Simulation summary

With DFT-r2SCAN, we obtain for ZnSc2Se4 in Fd-3m (temperature: 300, grain: 50) a κL along the highest-κ direction at room temperature (r2SCAN, BTE) of 6.59 W/(m·K), a κ_lat along the lowest-conductivity axis (T = 300 K, BTE, r²SCAN) of 6.59 W/(m·K), a κL anisotropy (max/min) at room temperature from the r²SCAN phonon BTE of 1.00, an isotopically pure average lattice thermal conductivity at room temperature (r2SCAN, BTE) of 6.70 W/(m·K), a mean relative phonon linewidth at room temperature (BTE, r2SCAN) of 1.4 % and a ratio of coherence conductivity κc to total lattice thermal conductivity κL at room temperature (BTE with the r2SCAN functional) of 4 %.
Calculations on Ba3Rh(CN)3 in P63/m (temperature: 300) with DFT-r2SCAN yield a κL along the highest-κ direction at room temperature (r2SCAN, BTE) of 2.62 W/(m·K), a lattice thermal conductivity along the least conductive direction at room temperature (r2SCAN) of 1.43 W/(m·K), a lattice thermal conductivity anisotropy κ_max/κ_min at room temperature (r2SCAN) of 1.8, an isotopically pure average lattice thermal conductivity at room temperature (r2SCAN, BTE) of 1.83 W/(m·K), a mode-averaged phonon linewidth normalized by frequency at room temperature with the r2SCAN meta-GGA of 5.0 % and a ratio of coherence conductivity κc to total lattice thermal conductivity κL at room temperature (BTE with the r2SCAN functional) of 11 %.
Calculations on trigonal As₂CaMg₂ in #164 (temperature: 300, grain: 50) with r2SCAN+rVV10 yield a κL along the highest-κ direction at room temperature (r2SCAN, BTE) of 7.89 W/(m·K), an isotopically pure average lattice thermal conductivity at room temperature (r2SCAN, BTE) of 7.53 W/(m·K), a r2SCAN BTE 4ph share of heat-carrying phonon scattering at room temperature of 6 %, a phonon mean free path at which the normalized cumulative κL reaches 0.5 (BTE with r2SCAN, T = 300 K) of 29.7 nm and a phonon thermal conductivity at 50 nm grain size normalized to the bulk value (r2SCAN with dispersion, 300 K) of 57 %.
With r2SCAN+rVV10, we obtain for KTeS in I-42d (temperature: 300) a κL along the highest-κ direction at room temperature (r2SCAN, BTE) of 0.46 W/(m·K), an isotopically pure average lattice thermal conductivity at room temperature (r2SCAN, BTE) of 0.44 W/(m·K), a r2SCAN BTE 4ph share of heat-carrying phonon scattering at room temperature of 16 % and a phonon mean free path at which the normalized cumulative κL reaches 0.5 (BTE with r2SCAN, T = 300 K) of 12.1 nm.
Calculations on half-Heusler PtSnZr (temperature: 300) with DFT-r2SCAN yield a κL along the highest-κ direction at room temperature (r2SCAN, BTE) of 16.53 W/(m·K), a κ_lat along the lowest-conductivity axis (T = 300 K, BTE, r²SCAN) of 16.53 W/(m·K), a κL anisotropy (max/min) at room temperature from the r²SCAN phonon BTE of 1.00, an isotopically pure average lattice thermal conductivity at room temperature (r2SCAN, BTE) of 17.41 W/(m·K), a mean relative phonon linewidth at room temperature (BTE, r2SCAN) of 0.4 % and a ratio of coherence conductivity κc to total lattice thermal conductivity κL at room temperature (BTE with the r2SCAN functional) of 0.0 %.
With r2SCAN+rVV10, we obtain for orthorhombic Bi₂S₄Sr in #62 (temperature: 300) a κL along the highest-κ direction at room temperature (r2SCAN, BTE) of 1.41 W/(m·K), an isotopically pure average lattice thermal conductivity at room temperature (r2SCAN, BTE) of 0.91 W/(m·K), a r2SCAN BTE 4ph share of heat-carrying phonon scattering at room temperature of 15 %, a phonon mean free path at which the normalized cumulative κL reaches 0.5 (BTE with r2SCAN, T = 300 K) of 6.6 nm, a lattice thermal conductivity along the a axis at room temperature from the Boltzmann transport equation with r2SCAN of 0.63 W/(m·K) and a κL along b at room temperature (r2SCAN, phonon BTE) of 1.41 W/(m·K).
With DFT-r2SCAN, we obtain for irarsite (AsIrS) in #198 (temperature: 300) a κL along the highest-κ direction at room temperature (r2SCAN, BTE) of 35.60 W/(m·K), a κ_lat along the lowest-conductivity axis (T = 300 K, BTE, r²SCAN) of 35.60 W/(m·K), a κL anisotropy (max/min) at room temperature from the r²SCAN phonon BTE of 1.00, an isotopically pure average lattice thermal conductivity at room temperature (r2SCAN, BTE) of 35.95 W/(m·K), a mean relative phonon linewidth at room temperature (BTE, r2SCAN) of 0.2 % and a ratio of coherence conductivity κc to total lattice thermal conductivity κL at room temperature (BTE with the r2SCAN functional) of 0.0 %.
With DFT-r2SCAN, we obtain for RaNbVN4 in I4mm (temperature: 300) a κL along the highest-κ direction at room temperature (r2SCAN, BTE) of 3.84 W/(m·K), a lattice thermal conductivity along the least conductive direction at room temperature (r2SCAN) of 0.99 W/(m·K), a lattice thermal conductivity anisotropy κ_max/κ_min at room temperature (r2SCAN) of 3.9, an isotopically pure average lattice thermal conductivity at room temperature (r2SCAN, BTE) of 2.90 W/(m·K), a mode-averaged phonon linewidth normalized by frequency at room temperature with the r2SCAN meta-GGA of 4.2 % and a ratio of coherence conductivity κc to total lattice thermal conductivity κL at room temperature (BTE with the r2SCAN functional) of 8 %.
Calculations on monoclinic Br₅LaSr in #14 (temperature: 300) with DFT-r2SCAN yield a κL along the highest-κ direction at room temperature (r2SCAN, BTE) of 0.62 W/(m·K), an isotopically pure average lattice thermal conductivity at room temperature (r2SCAN, BTE) of 0.56 W/(m·K), a r2SCAN BTE 4ph share of heat-carrying phonon scattering at room temperature of 13 % and a phonon mean free path at which the normalized cumulative κL reaches 0.5 (BTE with r2SCAN, T = 300 K) of 10.6 nm.
Calculations on orthorhombic BaGa₂Te₄ in #66 (temperature: 300, grain: 50) with DFT-r2SCAN yield a κL along the highest-κ direction at room temperature (r2SCAN, BTE) of 2.44 W/(m·K), a κ_lat along the lowest-conductivity axis (T = 300 K, BTE, r²SCAN) of 1.05 W/(m·K), a κL anisotropy (max/min) at room temperature from the r²SCAN phonon BTE of 2.32, an isotopically pure average lattice thermal conductivity at room temperature (r2SCAN, BTE) of 1.58 W/(m·K), a mean relative phonon linewidth at room temperature (BTE, r2SCAN) of 1.5 % and a ratio of coherence conductivity κc to total lattice thermal conductivity κL at room temperature (BTE with the r2SCAN functional) of 5 %.
With DFT-r2SCAN, we obtain for wakefieldite-(Nd) (NdO₄V) a κL along the highest-κ direction at room temperature (r2SCAN, BTE) of 11.07 W/(m·K), a phonon mean free path at which the normalized cumulative κL reaches 0.5 (BTE with r2SCAN, T = 300 K) of 46.1 nm, an isotopically pure average lattice thermal conductivity at room temperature (r2SCAN, BTE) of 9.30 W/(m·K) and a r2SCAN BTE 4ph share of heat-carrying phonon scattering at room temperature of 7 %.
Calculations on monoclinic HoO₆SbSr₂ in #14 with DFT-r2SCAN yield a κL along the highest-κ direction at room temperature (r2SCAN, BTE) of 3.73 W/(m·K), a phonon mean free path at which the normalized cumulative κL reaches 0.5 (BTE with r2SCAN, T = 300 K) of 32.2 nm, an isotopically pure average lattice thermal conductivity at room temperature (r2SCAN, BTE) of 3.53 W/(m·K) and a r2SCAN BTE 4ph share of heat-carrying phonon scattering at room temperature of 9 %.
Calculations on KLaSe3 in Pmmn (temperature: 300) with r2SCAN+rVV10 yield a κL along the highest-κ direction at room temperature (r2SCAN, BTE) of 1.78 W/(m·K), a κ_lat along the lowest-conductivity axis (T = 300 K, BTE, r²SCAN) of 0.80 W/(m·K), a κL anisotropy (max/min) at room temperature from the r²SCAN phonon BTE of 2.23, an isotopically pure average lattice thermal conductivity at room temperature (r2SCAN, BTE) of 1.20 W/(m·K), a mean fractional phonon linewidth ⟨Γ/ω⟩ at room temperature from vdW-corrected r²SCAN of 5.2 % and a coherence fraction κC/(κP + κC) at room temperature in vdW-corrected r2SCAN of 13 %.
Calculations on hexagonal AgS₃Se₄SiSm₃ in #173 (temperature: 300) with r2SCAN+rVV10 yield a κL along the highest-κ direction at room temperature (r2SCAN, BTE) of 1.90 W/(m·K), an isotopically pure average lattice thermal conductivity at room temperature (r2SCAN, BTE) of 1.37 W/(m·K), a r2SCAN BTE 4ph share of heat-carrying phonon scattering at room temperature of 10 %, a phonon mean free path at which the normalized cumulative κL reaches 0.5 (BTE with r2SCAN, T = 300 K) of 21.2 nm, a lattice thermal conductivity along the a axis at room temperature from the Boltzmann transport equation with r2SCAN of 1.06 W/(m·K) and a κL along b at room temperature (r2SCAN, phonon BTE) of 1.06 W/(m·K).
With DFT-r2SCAN, we obtain for trigonal BiCsO₃Sr in #164 (temperature: 300) a κL along the highest-κ direction at room temperature (r2SCAN, BTE) of 2.72 W/(m·K), an isotopically pure average lattice thermal conductivity at room temperature (r2SCAN, BTE) of 2.29 W/(m·K), a r2SCAN BTE 4ph share of heat-carrying phonon scattering at room temperature of 10 % and a phonon mean free path at which the normalized cumulative κL reaches 0.5 (BTE with r2SCAN, T = 300 K) of 24.0 nm.
Calculations on cubic InLiO₈Rh₄ in #216 with DFT-r2SCAN yield a κL along the highest-κ direction at room temperature (r2SCAN, BTE) of 29.84 W/(m·K), a phonon mean free path at which the normalized cumulative κL reaches 0.5 (BTE with r2SCAN, T = 300 K) of 121.6 nm, an isotopically pure average lattice thermal conductivity at room temperature (r2SCAN, BTE) of 29.91 W/(m·K) and a r2SCAN BTE 4ph share of heat-carrying phonon scattering at room temperature of 4 %.
With DFT-r2SCAN, we obtain for SrB2S4 in I422 (temperature: 300) a κL along the highest-κ direction at room temperature (r2SCAN, BTE) of 22.10 W/(m·K), a lattice thermal conductivity along the least conductive direction at room temperature (r2SCAN) of 3.59 W/(m·K), a lattice thermal conductivity anisotropy κ_max/κ_min at room temperature (r2SCAN) of 6.2, an isotopically pure average lattice thermal conductivity at room temperature (r2SCAN, BTE) of 10.15 W/(m·K), a mode-averaged phonon linewidth normalized by frequency at room temperature with the r2SCAN meta-GGA of 1.3 % and a ratio of coherence conductivity κc to total lattice thermal conductivity κL at room temperature (BTE with the r2SCAN functional) of 3 %.
Calculations on anatase O₂Ti in #141 with DFT-r2SCAN yield a κL along the highest-κ direction at room temperature (r2SCAN, BTE) of 11.92 W/(m·K), a phonon mean free path at which the normalized cumulative κL reaches 0.5 (BTE with r2SCAN, T = 300 K) of 22.4 nm, an isotopically pure average lattice thermal conductivity at room temperature (r2SCAN, BTE) of 9.92 W/(m·K) and a r2SCAN BTE 4ph share of heat-carrying phonon scattering at room temperature of 12 %.
Calculations on tetragonal AsBaCdF in #129 (temperature: 300) with r2SCAN+rVV10 yield a κL along the highest-κ direction at room temperature (r2SCAN, BTE) of 4.10 W/(m·K), a vdW-corrected r2SCAN phonon thermal conductivity κph in the direction of poorest heat conduction at room temperature of 2.58 W/(m·K), a ratio of the largest to the smallest principal lattice thermal conductivity at room temperature in r2SCAN with van der Waals interactions of 1.6, an isotopically pure average lattice thermal conductivity at room temperature (r2SCAN, BTE) of 3.61 W/(m·K), a mean fractional phonon linewidth ⟨Γ/ω⟩ at room temperature from vdW-corrected r²SCAN of 2.3 % and a ratio of coherence conductivity κc to total lattice thermal conductivity κL at room temperature (BTE with the r2SCAN functional) of 3 %.
With DFT-r2SCAN, we obtain for K2Na3TlO4 in Pmc21 (temperature: 300) a κL along the highest-κ direction at room temperature (r2SCAN, BTE) of 1.25 W/(m·K), an isotopically pure average lattice thermal conductivity at room temperature (r2SCAN, BTE) of 1.07 W/(m·K), a r2SCAN BTE 4ph share of heat-carrying phonon scattering at room temperature of 10 % and a phonon mean free path at which the normalized cumulative κL reaches 0.5 (BTE with r2SCAN, T = 300 K) of 14.4 nm.
Calculations on cubic HgS₄Y₂ in #227 (temperature: 300) with DFT-r2SCAN yield a κL along the highest-κ direction at room temperature (r2SCAN, BTE) of 1.70 W/(m·K), a κ_lat along the lowest-conductivity axis (T = 300 K, BTE, r²SCAN) of 1.70 W/(m·K), a κL anisotropy (max/min) at room temperature from the r²SCAN phonon BTE of 1.00, an isotopically pure average lattice thermal conductivity at room temperature (r2SCAN, BTE) of 1.70 W/(m·K), a mean relative phonon linewidth at room temperature (BTE, r2SCAN) of 3.1 % and a ratio of coherence conductivity κc to total lattice thermal conductivity κL at room temperature (BTE with the r2SCAN functional) of 14 %.
Calculations on monoclinic PtSbSi in #14 (temperature: 300) with DFT-r2SCAN yield a κL along the highest-κ direction at room temperature (r2SCAN, BTE) of 23.81 W/(m·K), a lattice thermal conductivity along the least conductive direction at room temperature (r2SCAN) of 15.76 W/(m·K), a lattice thermal conductivity anisotropy κ_max/κ_min at room temperature (r2SCAN) of 1.5, an isotopically pure average lattice thermal conductivity at room temperature (r2SCAN, BTE) of 20.75 W/(m·K), a mode-averaged phonon linewidth normalized by frequency at room temperature with the r2SCAN meta-GGA of 0.5 % and a r2SCAN BTE 4ph share of heat-carrying phonon scattering at room temperature of 3 %.
Calculations on PbSc2Se4 in Pnma (temperature: 300) with r2SCAN+rVV10 yield a κL along the highest-κ direction at room temperature (r2SCAN, BTE) of 1.25 W/(m·K), an isotopically pure average lattice thermal conductivity at room temperature (r2SCAN, BTE) of 0.80 W/(m·K), a r2SCAN BTE 4ph share of heat-carrying phonon scattering at room temperature of 19 % and a phonon mean free path at which the normalized cumulative κL reaches 0.5 (BTE with r2SCAN, T = 300 K) of 2.0 nm.
With r2SCAN+rVV10, we obtain for orthorhombic Ba₂Br₂O in #72 (temperature: 300) a κL along the highest-κ direction at room temperature (r2SCAN, BTE) of 1.76 W/(m·K), an isotopically pure average lattice thermal conductivity at room temperature (r2SCAN, BTE) of 1.17 W/(m·K), a r2SCAN BTE 4ph share of heat-carrying phonon scattering at room temperature of 13 % and a phonon mean free path at which the normalized cumulative κL reaches 0.5 (BTE with r2SCAN, T = 300 K) of 8.4 nm.